CHCHC adsorbed on Ru(10-11) by r²SCAN+rVV10//rev-vdW-DF2 (remark: the same calculation in rev-vdW-DF2 missed its lab check) -> formation energy (against CH4(g) and H2(g)) 2.33 eV
InP (F-43m) with Ge on 6.25% of the P sites (1.2×10²¹ cm⁻³), periodic array of neutral dopants, at the undoped r2SCAN+rVV10 lattice by r2SCAN (remark: not checked against measurements) -> change from spin-orbit coupling in the Fermi level's depth in the band (undoped host with as many holes in rigid bands) 0.029 eV
CdS (P63mc), interstitial Na at the I2 stacking fault on (0001), charge +1 by r2SCAN -> Bader charge of Na (on the lowest site in the fault) 0.82 e, distance from Na to its nearest atom (on the lowest site in the fault) 2.572 Å, Bader charge of Na (far from the fault) 0.84 e, distance from Na to its nearest atom (far from the fault) 2.754 Å
β-Ga2O3 (C2/m) with Sb on 2.5% of the Ga sites (9.5×10²⁰ cm⁻³), periodic array of neutral dopants, site beside 6 O, at the undoped r2SCAN lattice, site symmetry m, no spin-orbit coupling by TASK on r²SCAN geometries (remark: not checked against measurements) -> computed mean energy of the impurity band in the gap (above the valence band edge) 2.62 eV, computed bottom of the impurity band in the gap (above the valence band edge) 2.50 eV, computed top of the impurity band in the gap (above the valence band edge) 2.65 eV, filling of the impurity band in the gap 100 %, share on Sb of the impurity band in the gap 36 %, share on Sb's neighbors of the impurity band in the gap 53 %
amorphous SiO2 with 4.1 OH per nm², reaction Mo(CO)6 → Mo(CO)5* + CO at a full inhibitor layer of pivalic acid (bound by tBuCOOH + OH* → C5H9O2* + H2O; 2.8 per nm²), 1.45 nm² cell, gas at 10 Pa by transition-state theory on ωB97M-V//r²SCAN+rVV10 (remark: not checked against measurements; one patch of a glass that a learned potential made; the slab has a lower form; with estimated vibrations) -> log10 of the rate constant of the reaction from the adsorbed state in s⁻¹ (250 °C) -5.4
NiSi (Pnma), one P atom captured by the Si monovacancy, P next to 6 Ni and 2 Si by r2SCAN (remark: rough, from a coarse k-mesh) -> relaxation volume 0.0 Å³
a-InGaZnO₄, H atom (no metal; nearest O at 1.99 and 2.55 Å; H at 0.774 Å) at an O vacancy holding two H (charge +1; as H2; the missing O was bonded to 2 In and 1 Ga; nearest metals In at 2.1 Å, Ga at 2.3 Å, In at 3.0 Å, Ga at 3.7 Å and Ga at 3.8 Å) by LAK on r²SCAN geometries (remark: a learned potential made the glass; it may ionize in a larger cell; this form is never the stable one in HSE06) -> net s spin on the atom (in its PAW sphere) 0.027 electrons
loss of one N atom from adsorbed N₂O to the Ir(111) surface, leaving NO* and N* by RPBE//rev-vdW-DF2 (remark: the reactant is unbound in this method, so this means little) -> activation barrier from the adsorbed reactant 0.33 eV
hydroxylated m-HfO₂(1̄11) (2.3 terminal OH/nm², 2.3 bridging OH/nm²), reaction aniline → NHPh* + H* (by N-H scission), 1.31 nm² cell, gas at 10 Pa by transition-state theory on HSE06-D3(BJ)//r²SCAN+rVV10 (remark: r2SCAN+rVV10 missed its lab check on sticking probabilities; the adsorbed and transition states count from slightly different forms of the surface; the product can fall back, so it assumes a further step that takes 1 s; the reference surface relaxed to a lower form; the surface rearranged as it relaxed; with estimated vibrations) -> log10 of the net rate per site in s⁻¹, ignoring competing reactions (150 °C) -6.8, log10 of the net rate per site in s⁻¹, ignoring competing reactions (250 °C) -5.4, log10 of the net rate per site in s⁻¹, ignoring competing reactions (350 °C) -5.0, log10 of the net rate per site in s⁻¹, ignoring competing reactions (450 °C) -6.0
Mo₂N (I4₁/amd), tungsten impurity atoms dissolved, rich limits set by the pure elements or spontaneous vacancies, ignoring other compounds by r2SCAN (remark: this method missed its lab check; the host's order may not be its lowest; the perfect host can distort, which makes this less sure; may not be converged with the cell's size; this route is in doubt) -> equilibrium activation energy of diffusion by Mo vacancies, from its most stable site (Mo-rich) 2.95 eV, equilibrium activation energy of diffusion by Mo vacancies, from its most stable site (N-rich) 2.93 eV
Ga dangling bond (backed by three N) with added O near the interface of SiO2 on the polar faces of GaN, 0.6 Å into the GaN from interface 1, the Ga face, (0001), of GaN against SiO2 by r2SCAN (remark: one site in one model; a metastable level in HSE06; a lower structure may be missing; the passivant also bonds to other atoms; the same calculation in HSE06 missed its lab check) -> transition level above valence band of GaN (0/-1) 0.44 eV
surface step CH₂* + O* → CH* + OH* on the (111) face of copper by r²SCAN+rVV10//rev-vdW-DF2 (remark: not checked against measurements) -> reaction energy (each species adsorbed separately) -0.14 eV
bulk solid phase of InF₃ (R-3c), etch reaction InF3(s) + 2 HNMe2(g) → InF(NMe2)2(g) + 2 HF(g) by r²SCAN+rVV10 -> overall reaction energy per atom removed 4.63 eV
beta-Si3N4 (P63/m), Fe on Si's site, net spin 4 μB at charge 0 and 5 μB at charge -1 by HSE06 (remark: the spin is unsure; may be a broken-symmetry spin state; from an extrapolated curve; such barriers missed their lab check, and real ones can be far lower) -> classical capture barrier from the configuration-coordinate curves (hole capture at charge -1) 0.01 eV, Marcus capture barrier (hole capture at charge -1) 0.00 eV
gas-phase dissociation Nb(NtBu)F2⁺ → NbF2 + NtBu⁺ (rearranged) by ωB97M-V//ωB97X-D3(BJ) (remark: not checked against measurements) -> dissociation energy at 0 K 3.42 eV
(0001) surface of wurtzite CoO bearing 5.7 bridging OH groups per square nanometre, representing cobalt native oxide, reaction [C6H6N]* + Ru(EtCp)2 → EtCp* + [C6H6N]Ru(EtCp) (Ru(EtCp)2 = bis(ethylcyclopentadienyl)ruthenium) at a full inhibitor layer of aniline (bound by aniline + OH* → C6H6N* + H2O; 3.6 per nm²), less one molecule per cell,, 1.40 nm² cell, gas at 10 Pa by transition-state theory on rev-vdW-DF2//r²SCAN+rVV10 (remark: not checked against measurements; from a constrained structure, not a true saddle; this method nearly closes the oxide's gap; with estimated vibrations) -> log10 of the net rate per site in s⁻¹, ignoring competing reactions (150 °C) -31.0, log10 of the net rate per site in s⁻¹, ignoring competing reactions (250 °C) -24.5, log10 of the net rate per site in s⁻¹, ignoring competing reactions (350 °C) -20.2
amorphous MoO3 with 4.1 OH per nm² (a model of molybdenum's native oxide), tetrakis(dimethylamido)hafnium adsorbed on a full inhibitor layer of aniline (bound by aniline + OH* → C6H6N* + H2O; 2.7 per nm²), 1.46 nm² cell by transition-state theory on HSE06-D3(BJ)//r²SCAN+rVV10 (remark: not checked against measurements; one patch of a glass that a learned potential made; with estimated vibrations) -> Arrhenius activation energy of molecular desorption (250 °C) 1.84 eV, log10 of the rate constant of molecular desorption in s⁻¹ (150 °C) -1.5, log10 of the rate constant of molecular desorption in s⁻¹ (250 °C) 2.7, log10 of the rate constant of molecular desorption in s⁻¹ (350 °C) 5.5
polar o-phase of ZrO₂ (Pca2_1) with Si substituting 6.25% of the cations and 3.12% of the O sites left vacant without charge compensation, stress-free, one quasi-random Zr30Si2O62 cell by r²SCAN+rVV10 -> density 5.862 g/cm³, effective polar phonon frequency 304 cm-1
gaseous VOBr2⁻, triplet, anion of: dibromooxovanadium by PBE0-D3(BJ)//ωB97X-D3(BJ) (remark: the singlet is spin-contaminated, so the true gap is probably about twice this) -> electronic energy of the singlet relative to the triplet 0.33 eV
amorphous indium zinc oxide with an atomic In:Zn ratio of 1:3, interstitial H (charge 0; as H on metal; nearest metals Zn at 1.8 Å, Zn at 2.0 Å, In at 2.3 Å, In at 3.0 Å and Zn at 3.1 Å) by r2SCAN (remark: not checked against measurements; a learned potential made the glass; the structure isn't a minimum in HSE06; this form is never the stable one in HSE06) -> standard deviation of the whole ESR pattern from In, Ga and H hyperfine splittings 19.0 mT, standard deviation of the whole ESR pattern from In, Ga and H hyperfine splittings (without the nucleus that adds most) 11.4 mT, participation ratio of the spin (as a share of a cell of about 150 atoms) 0.046
gaseous ZnO, name: zinc monoxide by binary-encounter-Bethe (BEB) theory on Hartree-Fock orbitals with an ωB97M-V threshold (remark: not checked against measurements; its ionization threshold is unsure; spin-contaminated) -> electron-impact ionization rate coefficient (Maxwellian electrons, kT = 2 eV) 1.8e-16 m³/s, electron-impact ionization rate coefficient (Maxwellian electrons, kT = 3 eV) 1.2e-15 m³/s, electron-impact ionization rate coefficient (Maxwellian electrons, kT = 5 eV) 6.4e-15 m³/s, electron-impact ionization rate coefficient (Maxwellian electrons, kT = 10 eV) 3e-14 m³/s
O-precovered Mo(110) (11.4 O per nm²) with adsorbed C₆H₆, 1.75 nm² cell by r²SCAN+rVV10//rev-vdW-DF2 (remark: the same calculation in rev-vdW-DF2 missed its lab check on clean surfaces; the layer has a lower arrangement that the search missed) -> adsorption energy (negative if bound) -1.30 eV
bare (100) face of TiN, reaction [Cl]* + Ru(EtCp)2 → EtCp* + [Cl]Ru(EtCp) (Ru(EtCp)2 = bis(ethylcyclopentadienyl)ruthenium) at a full inhibitor layer of chlorotrimethylsilane (bound by SiMe3Cl → SiC3H9* + Cl*; 2.2 per nm²), less one molecule per cell,, 1.78 nm² cell, gas at 10 Pa by transition-state theory on optB88-vdW//r²SCAN+rVV10 (remark: not checked against measurements; no saddle was found; the products lie above the transition state; with estimated vibrations) -> log10 of the reaction probability per collision (250 °C) -19.0
aluminum and tantalum co-doped tetragonal-phase ZrO₂ (P42/nmc), at 6.25% and 6.25% of cation sites, respectively, clamped to the polar phase's (001) plane at 0% biaxial strain, in its own lowest orientation, one quasi-random Zr28Al2Ta2O64 cell by r²SCAN+rVV10 (remark: not checked against measurements; the tetragonal cell is distorted, and is tetragonal only on average) -> computed band gap (counting any defect levels) 4.35 eV
HfF₄ surface with (100) orientation, reaction Hf(Me2amd)* + 3 F* → Hf vacancy + HfF3(Me2amd)(g) (Me2amd = N,N'-dimethylacetamidinate) at a top Hf atom (originally bonded to 6 F), 1.52 nm² cell by RPBE//r²SCAN+rVV10 (remark: not checked against measurements) -> desorption energy of the etch product 0.65 eV
gas-phase reaction [GeMe2]2 → 2 GeMe2 by a collision-limit estimate on CCSD(T)//PBE0-D3(BJ) (remark: not checked against measurements; a structure keeps a stray imaginary mode) -> log10 of an upper bound on the high-pressure rate constant in s⁻¹ (200 °C) 0.7, log10 of an upper bound on the high-pressure rate constant in s⁻¹ (300 °C) 3.8, log10 of an upper bound on the high-pressure rate constant in s⁻¹ (400 °C) 5.9
gas-phase dissociative ionization e⁻ + GeF(dmamp) → GeF⁺ + dmamp + 2 e⁻, dmamp: 1-dimethylamino-2-methyl-2-propoxo by ωB97M-V//ωB97X-D3(BJ) (remark: not checked against measurements) -> thermochemical threshold energy at 0 K 12.16 eV
oxidation of the Si–Si bond in the silicon cluster model Si(SiH₃)₂F-SiH₃ by HO₂⁻ in aqueous solution, 3 further explicit waters, etchant at 1 mol/L, multistep oxidation by B3LYP-D4/C-PCM (remark: this method missed its lab check; rough, as its top isn't a saddle) -> Gibbs energy rise at 25 °C (between the two points that set ωB97M-V's barrier) 21.3 kJ/mol
ordered Sc₀.₁₂₅Al₀.₈₇₅N (Cm), Al-site Ge (Ge_Al), an ordered alloy, on the 2a site with 4 N neighbours at a mean 1.91 Å by DD-RSH-CAM (remark: a charge may not be stable; a further charge may be stable; this method missed its lab check) -> lowest stable charge -3 e
the gas-phase dissociative ionization e⁻ + GeMe3(SiMe3) → GeMe2(SiMe3) + CH3⁺ + 2 e⁻ by ωB97M-V//ωB97X-D3(BJ) (remark: not checked against measurements) -> thermochemical threshold energy at 0 K 13.01 eV
monoclinic ZrO2 (P21/c), Rh on Zr's site, net spin 0 μB at charge -1 and 1 μB at charge -2 by HSE06 (remark: one charge is never the lowest (negative U); such energies were too low in their lab check) -> vertical emission energy if radiative (electron capture at charge -1) 0.06 eV, vertical photoionization energy (electron release from charge -2) 2.64 eV
amorphous InGaZnO_x (In/Ga/Zn molar ratio 1/1/2), O atom (neighbours Ga at 1.87 Å (which has 4 O), Zn at 1.99 Å (3 O), Zn at 2.14 Å (4 O), In at 2.17 Å (6 O)), defect-free, quenched sample 2, 1 eV broadening, energy scale calibrated to ZnO's measured peak by r²SCAN with a full core hole (remark: such values missed their lab check; a learned potential made the glass) -> onset of the O K-edge absorption (where the cross-section reaches 0.25 Mb) 532.54 eV, centroid of the O K-edge absorption (over 528 to 548 eV) 538.30 eV, peak energy of the O K-edge absorption (1st of 2 peaks) 534.2 eV, peak energy of the O K-edge absorption (2nd of 2 peaks) 537.1 eV